Simulation summary

GGA-PBEsol run on CoAgAl6 (space group R-3) finished: electronic DOS in a window of about ±0.2 eV centered on the Fermi energy = 0.411 states/eV per atom
r²SCAN run on CrHf2Pd (space group Fm-3m) finished: VRH Poisson's ratio = 0.333, isotropic aggregate VP = 4.427 km s⁻¹, polycrystalline shear wave velocity = 2.216 km s⁻¹, Debye temperature ΘD from the average sound velocity = 288.1 K
HSE06 run on Fe3SnGe (space group R-3m), parallel spins finished: calculated band gap = 0.00 eV
PET-OMat-S (machine-learned potential) run on YScGaN3 (space group Imm2) finished: heat of formation = -1.16 eV per atom